Computed values

1. sodium hafnium phosphide NaHf3P4 in R-3m: r2SCAN net magnetization 0.00 μ_B/atom
2. GaHf2N3 in R-3m: r2SCAN net magnetization 0.00 μ_B/atom
3. PtHg in R-3m: r2SCAN+rVV10 net magnetization 0.00 μ_B/atom
4. As4TeSe5 in P2_1: r2SCAN+rVV10 net magnetization 0.00 μ_B/atom
5. Ti-Nb-Cu-Zn compound Ti2Nb2CuZn in Pmma: r2SCAN net magnetization 0.00 μ_B/atom
6. cesium thallium bromide Cs3Tl2Br9 in P-3m1: r2SCAN+rVV10 net magnetization 0.00 μ_B/atom
7. zirconium copper germanide ZrCu2Ge2 in I4/mmm: r2SCAN net magnetization 0.00 μ_B/atom
8. zirconium titanium oxide ZrTiO2 in P-6: r2SCAN net magnetization 0.00 μ_B/atom
9. high-pressure delta-divanadium pentoxide: r2SCAN+rVV10 net magnetization 0.00 μ_B/atom
10. Li2Be3SiN4 in P-3m1: r2SCAN net magnetization 0.00 μ_B/atom
11. calcium tin fluoride CaSn2F6 in P-1: r2SCAN+rVV10 net magnetization 0.00 μ_B/atom
12. mercury titanium nitride HgTiN2 in P6_3/mmc: r2SCAN net magnetization 0.00 μ_B/atom
13. NiAs-type PtBi in P63/mmc: r2SCAN net magnetization 0.00 μ_B/atom
14. LiBaPt2Al2 in P-3m1: r2SCAN+rVV10 net magnetization 0.00 μ_B/atom
15. potassium platinum antimonide KPtSb in P6_3/mmc: PBE net magnetization 0.00 μ_B/atom
16. Ni-Pb-Sn compound Ni4PbSn in I4/mmm: r2SCAN (remark: the magnetic order is undecided) net magnetization 0.07 μ_B/atom
17. γ-vanadium dihydride: PBE net magnetization 0.00 μ_B/atom
18. Ra-Pd-Au-Tl compound Ra2Pd2AuTl in Cm: r2SCAN net magnetization 0.00 μ_B/atom
19. strontium osmium boride SrOs2B2 in Fddd: PBEsol net magnetization 0.00 μ_B/atom
20. Cu2SnO3 in C2/m: r2SCAN net magnetization 0.00 μ_B/atom
21. calcite-type InBO3 in R-3c: vdW-DF-cx net magnetization 0.00 μ_B/atom
22. MgAl2S4 (magnesium thioaluminate) in Fd-3m: r2SCAN+rVV10 net magnetization 0.00 μ_B/atom
23. high-temperature hexagonal barium aluminum oxide: r2SCAN net magnetization 0.00 μ_B/atom
24. lanthanum aluminum fluoride LaAlF6 in C2/m: r2SCAN+rVV10 net magnetization 0.00 μ_B/atom
25. GdOBr (gadolinium oxide bromide) in P4/nmm: r2SCAN+rVV10 net magnetization 0.00 μ_B/atom
26. GdHSe in P-6m2: r2SCAN net magnetization 0.00 μ_B/atom
27. GdOI in R-3m: r2SCAN+rVV10 net magnetization 0.00 μ_B/atom
28. ZnSbO2Cl in Cmcm: r2SCAN+D4 net magnetization 0.00 μ_B/atom
29. Th3Ga4 in Immm: PBE net magnetization 0.00 μ_B/atom
30. Cs2Pd3Hg4Tl in R-3m: r2SCAN net magnetization 0.00 μ_B/atom
31. barium magnesium antimonide BaMg2Sb2 in Pnma: r2SCAN+rVV10 net magnetization 0.00 μ_B/atom
32. Hg-Cd compound Hg3Cd in P6_3/m: r2SCAN net magnetization 0.00 μ_B/atom